Simulation summary

With RPBE//r2SCAN+rVV10, we obtain for H/β-Si3N4(10-10) (3.0 adatoms per nm² on the initially bare surface) (1.32 nm² supercell) (remark: a rebuilt layer, which a real surface needn't reach) a shift of the vacuum level from the unmodified surface (against the potential deep in the slab) of -0.70 eV.
With rev-vdW-DF2//r2SCAN+rVV10, we obtain for initially bare α-Al2O3(1-102), after replacing 6.6 O per nm² by 2 Cl each (1.22 nm² cell) (remark: a rebuilt layer, which a real surface needn't reach) a shift of the vacuum level from the unmodified surface (against the potential deep in the slab) of 2.17 eV.
Calculations on GaN(0001), with three F for every four top Ga atoms, after replacing 5.7 N per nm² by 3 F each (1.05 nm² cell) with rev-vdW-DF2//r2SCAN+rVV10 (remark: a rebuilt layer, which a real surface needn't reach; the polar slab has an unscreened field) yield a shift of the vacuum level from the unmodified surface (against the potential deep in the slab) of 0.64 eV.
Calculations on O/GaAs(110) with 4.4 O atoms nm⁻² adsorbed on the originally clean surface (1.35 nm² supercell) with rev-vdW-DF2//r2SCAN+rVV10 (remark: a rebuilt layer, which a real surface needn't reach; r2SCAN+rVV10 missed its lab check on level shifts) yield a shift of the vacuum level from the unmodified surface (against the potential deep in the slab) of 0.06 eV.
Calculations on Ge(111) terminated with 1 ML H (one per top Ge atom) and carrying an extra 6.4 H/nm² (1.25 nm² supercell) with HSE06//r2SCAN+rVV10 (remark: a rebuilt layer, which a real surface needn't reach; r2SCAN+rVV10 missed its lab check on level shifts) yield a shift of the vacuum level from the unmodified surface (against the potential deep in the slab) of 0.02 eV.
Calculations on the 4H-SiC(000-1) surface with every top C atom bearing one H, once 24.4 O/nm² have been adsorbed (0.98 nm² supercell) with HSE06//r2SCAN+rVV10 (remark: a rebuilt layer, which a real surface needn't reach; on the hexagonally stacked one of this polytype's two terraces; r2SCAN+rVV10 missed its lab check on level shifts) yield a shift of the vacuum level from the unmodified surface (against the potential deep in the slab) of 0.98 eV.
With r2SCAN+rVV10, we obtain for Cl/AlN(10-10) with 2.2 Cl atoms nm⁻² adsorbed on the originally clean surface (0.93 nm² supercell) a shift of the vacuum level from the unmodified surface (against the potential deep in the slab) of 1.13 eV.
With RPBE//r2SCAN+rVV10, we obtain for clean Si0.5Ge0.5(100)-p(2×2) with asymmetric dimers after uptake of 3.3 Cl/nm² (1.23 nm² supercell) (remark: one random arrangement of the alloy; r2SCAN+rVV10 missed its lab check on level shifts) a shift of the vacuum level from the unmodified surface (against the potential deep in the slab) of 0.64 eV.